Simulation summary

FHfN [F-43m], -1.2% [111] uniaxial strain / PET-MAD-S 1.6+D3(BJ) (machine-learned potential) / strain energy 0.701 meV atom⁻¹ / longitudinal stress in uniaxial tension (+) or compression (−) -1.731 GPa
SSeW, two-dimensional crystal, +0.8% in-plane biaxial strain / DFT (PBEsol) / strain energy 1.836 meV atom⁻¹ / mean in-plane stress (σxx + σyy)/2 (negative in compression) 1.308 N/m
GaBAsP [R3m], -0.75% uniaxial strain along [1-100] / rev-vdW-DF2 / strain energy 0.532 meV atom⁻¹ / longitudinal stress in uniaxial tension (+) or compression (−) -1.326 GPa
CdHgTe2 [P3m1], -1% biaxial strain in the (0001) plane / DFT-LDA / strain energy 1.672 meV atom⁻¹ / direction-averaged in-plane stress σip (positive for tension) -0.807 GPa
GeSi2N4 [R3m], +3.6% biaxial strain in the (11-20) plane, other dimensions held / GFN1-xTB (tight binding) / strain energy 36.84 meV atom⁻¹ / direction-averaged in-plane stress σip (positive for tension) 15.93 GPa
CdS5Sn4 [I4/mmm], +1.5% (001) biaxial strain, out-of-plane dimension fixed / vdW-DF-C09 / strain energy 4.809 meV atom⁻¹ / direction-averaged in-plane stress σip (positive for tension) 2.089 GPa
ordered PbZr0.5Ti0.5O3 [Pmm2], (010) biaxial strain, ε = +1.2% / DFT (PBE) / strain energy 1.558 meV atom⁻¹ / direction-averaged in-plane stress σip (positive for tension) 1.559 GPa
In2GaAs3 [Imm2], +4.5% shear strain between [001] and [100] / PET-OMat-S (machine-learned potential) / strain energy 6.441 meV atom⁻¹ / shear stress 1.672 GPa
K2O4W [C2/m], (001) biaxial strain, ε = +1.6% / PET-OMAD-S (machine-learned potential) / strain energy 1.627 meV atom⁻¹ / direction-averaged in-plane stress σip (positive for tension) 0.857 GPa
Ge3Si7 [Imm2], +0.8% biaxial strain in the (001) plane / GFN1-xTB (tight binding) / strain energy 1.088 meV atom⁻¹ / direction-averaged in-plane stress σip (positive for tension) 0.949 GPa
AlO6Sr2Ta [P4/mmm], (001) biaxial strain, ε = +1% / DFT (PBE) / strain energy 2.646 meV atom⁻¹ / direction-averaged in-plane stress σip (positive for tension) 3.536 GPa
γ-Ge3N4 [Fd-3m], +1.5% uniaxial strain along [001] / DFT (PBEsol) / strain energy 1.868 meV atom⁻¹ / longitudinal stress in uniaxial tension (+) or compression (−) 4.288 GPa
In2SeS [P-6m2], +1.6% biaxial strain in the (0001) plane, other dimensions held / PBE+D3 / strain energy 3.920 meV atom⁻¹ / direction-averaged in-plane stress σip (positive for tension) 1.327 GPa
GeHfO4 [P-42_1m], +2.4% (001) biaxial strain, out-of-plane dimension fixed / MACE-MPA-0 (machine-learned potential) / strain energy 14.38 meV atom⁻¹ / direction-averaged in-plane stress σip (positive for tension) 8.062 GPa
BrClCs2I4Sn [I4mm], +3% (001) biaxial strain, out-of-plane dimension fixed / PET-OMat-S+D3(BJ) (machine-learned potential) / strain energy 5.139 meV atom⁻¹ / direction-averaged in-plane stress σip (positive for tension) 0.611 GPa
Co8IrTa2Ti [Cm], (001) biaxial strain, ε = +2% / PET-OMat-S (machine-learned potential) / strain energy 13.38 meV atom⁻¹ / direction-averaged in-plane stress σip (positive for tension) 8.505 GPa
Mg3ZnO4 [R-3m], +1% uniaxial strain along [11-20], other dimensions held / r2SCAN meta-GGA / strain energy 0.990 meV atom⁻¹ / longitudinal stress in uniaxial tension (+) or compression (−) 3.324 GPa
AsNb3P2 [Cm], (001) biaxial strain, ε = +3% / PET-MAD-S 1.6 (machine-learned potential) / strain energy 24.26 meV atom⁻¹ / direction-averaged in-plane stress σip (positive for tension) 7.755 GPa
ordered Sn0.25Si0.75O2 [C2/m], +2% [010] uniaxial strain / r2SCAN meta-GGA (remark: doubtful: it includes the strain energy of another functional's geometry) / strain energy 9.084 meV atom⁻¹
Al3As7Ga4 [Cm], (100) biaxial strain, ε = +1.2% / MACE-MPA-0 (machine-learned potential) / strain energy 3.029 meV atom⁻¹ / direction-averaged in-plane stress σip (positive for tension) 1.685 GPa
ordered Cd0.4Zn0.6Se0.2Te0.8 [R3m], -1.6% [1-100] uniaxial strain / MACE-MPA-0 (machine-learned potential) / strain energy 1.170 meV atom⁻¹ / longitudinal stress in uniaxial tension (+) or compression (−) -0.742 GPa
ordered Sn0.2Ge0.8Se0.2Te0.8 [Cm], (010) biaxial strain, ε = -1% / DFT (PBEsol) / strain energy 1.737 meV atom⁻¹ / direction-averaged in-plane stress σip (positive for tension) -1.026 GPa
C2PbSi [P3m1], -3% (0001) biaxial strain, out-of-plane dimension fixed / DFT (PBEsol) / strain energy 31.62 meV atom⁻¹ / direction-averaged in-plane stress σip (positive for tension) -12.81 GPa
Bi2MgO6Ti [R-3], (0001) biaxial strain, ε = -3% / SevenNet-0+D3(BJ) (machine-learned potential) / strain energy 19.72 meV atom⁻¹ / direction-averaged in-plane stress σip (positive for tension) -8.891 GPa
ordered Sr0.5Ca0.5CO3 [Pmc2_1], (001) biaxial strain, ε = +1.5% / r2SCAN meta-GGA / strain energy 1.587 meV atom⁻¹ / direction-averaged in-plane stress σip (positive for tension) 1.566 GPa
GeTiO4 [P-421m], +0.8% biaxial strain in the (001) plane / rigid-ion Morse (force field) / strain energy 1.767 meV atom⁻¹ / direction-averaged in-plane stress σip (positive for tension) 3.491 GPa
SnSSe, sheet, +1.2% biaxial strain in its plane / rev-vdW-DF2 / strain energy 2.906 meV atom⁻¹ / mean in-plane stress (σxx + σyy)/2 (negative in compression) 0.905 N/m
GeSi9 [R3m], +2% uniaxial strain along [1-100], other dimensions held / Tersoff (force field) / strain energy 4.383 meV atom⁻¹ / longitudinal stress in uniaxial tension (+) or compression (−) 3.424 GPa
rock-salt MgO, (111) biaxial strain, ε = +4.5% / LAK / strain energy 43.59 meV atom⁻¹ / direction-averaged in-plane stress σip (positive for tension) 16.15 GPa
L11 CoPt, uniaxially strained by -4.5% along [0001], zero transverse strain / MEAM (force field) / strain energy 32.51 meV atom⁻¹ / longitudinal stress in uniaxial tension (+) or compression (−) -17.75 GPa
tetragonal H2LiN, (110) biaxial strain, ε = -4.5% / DFT (PBEsol) / strain energy 6.517 meV atom⁻¹ / direction-averaged in-plane stress σip (positive for tension) -3.186 GPa
ordered Zr0.75Hf0.25O2 [P-4m2], (001) biaxial strain, ε = +0.75% / MACE-MPA-0 (machine-learned potential) / strain energy 2.089 meV atom⁻¹ / direction-averaged in-plane stress σip (positive for tension) 3.803 GPa